Crystal	Symmetry	Functional	Remark	Top optical phonon [cm⁻¹]
SrCuF6	#166	SevenNet-0 (machine-learned potential)	without LO-TO splitting	505